DFT results

Eu-124 (Cu4EuBa2O8) was studied in r2SCAN, where its volume per atom equals 13.6 A^3/atom.